Simulation summary

- rhombohedral InWTi$_{6}$ in R-3m: DFT-r2SCAN Fermi-level density of states g(E$_{F}$) in the presence of SOC 0.79 per eV per atom
- monoclinic Au$_{4}$Sr in C2/m: DFT-r2SCAN Fermi-level density of states g(E$_{F}$) in the presence of SOC 0.30 per eV per atom
- monoclinic RuCoTe$_{4}$ in P2$_{1}$/c: DFT-r2SCAN Fermi-level density of states g(E$_{F}$) in the presence of SOC 0.32 per eV per atom
- ErPtZn in Pnma: DFT-r2SCAN Fermi-level density of states g(E$_{F}$) in the presence of SOC 0.44 per eV per atom
- orthorhombic IrHfSc in Pnma: DFT-r2SCAN Fermi-level density of states g(E$_{F}$) in the presence of SOC 0.88 per eV per atom, cohesive energy including spin-orbit coupling 6.35 eV atom⁻¹
- Ni5Rh2Pt5 in C2/m: DFT-r2SCAN Fermi-level density of states g(E$_{F}$) in the presence of SOC 0.97 per eV per atom, cohesive energy including spin-orbit coupling 5.00 eV atom⁻¹
- orthorhombic Ir$_{2}$MgLa$_{3}$ in Ibam: DFT-r2SCAN Fermi-level density of states g(E$_{F}$) in the presence of SOC 0.60 per eV per atom, cohesive energy including spin-orbit coupling 4.98 eV atom⁻¹
- Ba3Mg2Au4 in C2/m: DFT-r2SCAN Fermi-level density of states g(E$_{F}$) in the presence of SOC 0.68 per eV per atom